First-principles data

formula & space group & theory & B$_{0}$ [GPa] \\
\hline
ScYN2 & P-3m1 & r²SCAN & 187 \\
InSbSSe2 & P3m1 & LDA & 41 \\
LuHBr2 & P63/mmc & rVV10 & 33 \\
YIn2GaN4 & Pmm2 & PET-OMAD-S (machine-learned potential) & 132 \\
half-Heusler MgCuSn & - & PET-OMAD-S (machine-learned potential) & 67 \\
trigonal ZrSn$_{2}$S$_{2}$Se$_{4}$ & P3m1, no. 156 & MACE-MPA-0+D3(BJ) (machine-learned potential) & 31 \\
hexagonal WAl & P$\bar{6}$m2, no. 187 & GGA-PBEsol & 212 \\
rhombohedral InAl$_{6}$P$_{7}$ & R3m, no. 160 & PET-OMat-S+D3(BJ) (machine-learned potential) & 84 \\
monoclinic ordered In$_{0.25}$Ga$_{0.25}$Al$_{0.5}$Sb$_{0.5}$As$_{0.5}$ & Cm, no. 8 & MACE-MPA-0 (machine-learned potential) & 51 \\
trigonal SrMgAu$_{2}$Si$_{2}$ & P$\bar{3}$m1, no. 164 & HSEsol & 84 \\
Y3ScPt4Sb4 & P-43m & LDA & 121 \\
hexagonal SrPt$_{3}$Ag$_{2}$ & P6/mmm, no. 191 & GGA-PBEsol & 139 \\